Computed values

crystal; symmetry; case; method; substitution energy E_sub [eV]
KYSiS4; P21, no. 4; Y-site Zr (Zr_Y), on 1 of 4 sublattice sites; DFT-r2SCAN; 2.3